Simulation summary

Task: estimate the HSE06 result for the Cu_i defect in baddeleyite-type HfO2 (charge 0, spin 1/2, about C1 symmetry, nucleus: Hf with 7 O at 2.05 to 2.24 Å, 4.83 Å from the atom with the most spin) (remark: this charge is never the stable one).
Answer: local spin population from Voronoi analysis 0.012 electrons, s-orbital spin population in the atom's PAW sphere 0.001 electrons and Nd↑ − Nd↓ in the atom's PAW sphere 0.010 electrons